Computed values

V3Mn2Co (P4/mmm), (110) surface, 8.1 Å film
functional: SevenNet-0 (machine-learned potential)
surface energy: 2.42 J/m²

(100) tetragonal TaMo₆ surface (I4/mmm), t_film = 7.9 Å
functional: EAM (force field)
surface energy: 2.48 J/m²

(010) monoclinic Rb₅H₃Cl₂ surface (C2/m), t_film = 4.3 Å
functional: vdW-DF-cx
remark: doubtful: it includes the strain energy of another functional's geometry
surface energy: 0.27 J/m²

CoSn4 (Ccce), (110) surface, 5.4 Å film
functional: PET-OMat-S (machine-learned potential)
surface energy: 0.37 J/m²

Co4NiAl5 (P4/mmm), (110) surface, 4.0 Å film
functional: PBEsol
surface energy: 2.40 J/m²

(010) monoclinic MgAg₅Ga₆ surface (C2/m), t_film = 13.2 Å
functional: LDA
remark: doubtful: it includes the strain energy of another functional's geometry
surface energy: 0.95 J/m²

(100) monoclinic MgZnGa surface (C2/m), t_film = 11.3 Å
functional: PET-MAD-S 1.6 (machine-learned potential)
surface energy: 0.93 J/m²

HfZrTi2N4 (P4mm), (110) surface, 8.8 Å film
functional: r2SCAN+rVV10
surface energy: 1.77 J/m²